{"compound": "rhombohedral bismuth(III) telluride", "space_group": "R-3m, No. 166", "method": "HSE06+D3", "Debye temp. [K]": 185, "measured": "Debye temperature 155.5 K"}
{"compound": "Hg3AsS4Br", "space_group": "P63mc, No. 186", "method": "vdW-DF-cx", "volume [A^3/atom]": 24.6}
{"compound": "Y3Ga5O12", "space_group": "Ia-3d", "method": "r2SCAN", "a [Å]": 12.285, "measured": "a = 12.277 Å (cubic)"}
{"compound": "MnSn2", "space_group": "I4/mcm", "method": "r2SCAN0", "spin moment per Mn atom [μB]": 4.24, "measured": "ordered moment 2.36 μB (CuAl2 (C16) type, for Mn, 77 K, neutron diffraction)"}
{"compound": "sphalerite zinc telluride", "method": "rev-vdW-DF2", "E_form [eV atom⁻¹]": -0.42, "measured": "formation enthalpy -120.5 kJ/mol (zincblende, 298 K)"}
{"compound": "CsCdAuS2 (cesium cadmium gold sulfide)", "space_group": "Cmme, No. 67", "method": "HSE06", "calculated direct gap Eg^dir [eV]": 3.53}
{"compound": "orthorhombic BaI2", "space_group": "Pnma", "method": "r2SCAN+D3", "calculated bandgap energy [eV]": 3.76}
{"compound": "Sm2Ti2O5S2", "space_group": "I4/mmm, No. 139", "method": "HSE06", "remark": "4f levels left out", "calculated direct gap Eg^dir [eV]": 1.99, "measured": "band gap 2.13 eV"}
{"compound": "PtS (platinum monosulfide)", "space_group": "P42/mmc, No. 131", "method": "revPBE", "E_form [eV atom⁻¹]": -0.39, "measured": "formation enthalpy -81.6 kJ/mol (cooperite)"}
{"compound": "MnGeP2 (manganese germanium diphosphide)", "space_group": "I-42d, No. 122", "method": "vdW-DF2", "calculated bandgap energy [eV]": 0.39}
{"compound": "aragonite CaCO3", "space_group": "Pnma", "method": "PBE0", "static dielectric constant": 10.2, "measured": "static permittivity 8.67 (aragonite, at 1 MHz)"}
{"compound": "L21 Mn2VGa", "method": "rVV10", "E_form [eV atom⁻¹]": -0.21}